First-principles data

Formula & Symmetry & System & Functional & Remark & Surface energy γ [J/m2] \\
\hline
tetragonal Nb$_4$WSiB$_2$ & I4/mcm, No. 140 & (102)-oriented surface & r2SCAN meta-GGA & - & 3.06 \\
B2AsP & P3m1 & (11-21) surface & r2SCAN meta-GGA & may be polar & 1.64 \\
tetragonal Ru$_4$Pt$_2$Ga$_7$ & I4/mmm, No. 139 & (110)-oriented surface & r2SCAN meta-GGA & - & 1.39 \\
cubic ZrNi$_4$Zn & F$\bar{4}$3m, No. 216 & (111)-oriented surface, no spin & r2SCAN meta-GGA & - & 2.14 \\
orthorhombic Pd$_2$Ag$_4$Sn & Cmmm, No. 65 & (010)-oriented surface & r2SCAN+rVV10 & - & 1.20 \\
orthorhombic Ni$_3$Ir$_{13}$ & Amm2, No. 38 & (013)-oriented surface & r2SCAN meta-GGA & - & 2.54 \\
orthorhombic CuReO$_4$ & Pnma, No. 62 & (010)-oriented surface & r2SCAN+U+rVV10 & - & 0.43 \\
tetragonal LiAgCu$_2$I$_4$ & I$\bar{4}$2m, No. 121 & (001)-oriented surface & r2SCAN meta-GGA & - & 0.16 \\
trigonal LiSbTe$_2$ & P$\bar{3}$m1, No. 164 & (01$\bar{1}$2)-oriented surface & r2SCAN+rVV10 & - & 0.38 \\
orthorhombic ZrRuIrGa & Pmmm, No. 47 & (100)-oriented surface & r2SCAN meta-GGA & - & 2.15 \\
Ca3In2S4 & P-3m1 & (0001) surface & r2SCAN+rVV10 & - & 0.25 \\
orthorhombic Zn$_6$As$_3$Br$_2$Cl & I2$_1$2$_1$2$_1$, No. 24 & (013)-oriented surface & r2SCAN meta-GGA & - & 0.31 \\